When Cl ingress at the Si-terminated (112) face of MoSi2 (tetragonal) (1.2 Cl atoms/nm², from its most stable site on the surface to that up to 2.15 Å deep) is calculated with rev-vdW-DF2 (remark: not checked against measurements; a lower route may have been missed; rough, as the saddle is mainly a motion of other atoms; the saddle leads to a state with a displaced host atom), the rate prefactor (300 °C) is 5.1e+11 s⁻¹.